crystal; case; functional; remark; result
hydroxylated α-cristobalite SiO₂(101) (4.9 OH/nm², single silanols); "etch step (*O)2SnF2 + H2O(g) → (*O)SnF2(OH) + *OH (H2O breaking the Sn-O back bond; once the site has reacted with 1 HF; Sn in place of the reacting Si atom; the site also has a dative bond to *OH), lateral cell size: 1.63 nm²"; rev-vdW-DF2//r2SCAN+rVV10; not checked against measurements; "adsorption energy E_ads before reaction (negative = exothermic) -0.97 eV; reaction energy ΔEr (product relative to isolated reactants) -0.26 eV"
otherwise H-terminated Si(001)-(2×1); reaction SiH2Cl2(g) → SiH2Cl* + Cl* (dissociative adsorption) at the two atoms of one dimer (bare Ge and bare Ge), 2.36 nm² simulation cell; RPBE//r2SCAN+rVV10; not checked against measurements; "E_ads before reaction (negative = bound) 0.08 eV; ΔE_rxn from the separated reactants to the product -0.86 eV"
Si(111) with every top Si atom bearing a single H; etch step (*Si)3SiH + Cl2(g) → (*Si)2SiHCl + *SiCl (Cl2 breaking the Si-Si back bond), in-plane supercell area: 1.15 nm2; HSE06-D3(BJ)//r2SCAN+rVV10; not checked against measurements; "E_ads before reaction (negative = bound) -0.24 eV; ΔE (separated reactants → product, best site) -0.78 eV"